First-principles data

| Compound | Space group | System | Functional | Remark | Hafnium-177 hyperfine interaction tensor eigenvalue closest to zero [MHz] | Intermediate-magnitude principal value of the ¹⁷⁷Hf hyperfine tensor [MHz] | ¹⁷⁷Hf principal hyperfine coupling constant (largest in magnitude) [MHz] |
|---|---|---|---|---|---|---|---|
| hafnia | Pca21 | Si_Hf–V_O complex, charge -3, spin 1/2, on the O site with 3 Hf at a mean 2.10 Å, about C1 symmetry, nucleus: Hf with 6 O at 2.08 to 2.76 Å and 1 Si at 2.59 Å, 2.59 Å from the atom with the most spin | HSE06 | hardly checked against measurements for such a metal; the electron may be partly the host's own; the orbital term is left out, and may be large; the isotropic part lacks core polarization | -26.8 | -32.8 | -45.6 |